When Cd(OH)2·3H2O (C2) is calculated with r²SCAN+rVV10, the magnetic moment is 0.00 μ_B/atom.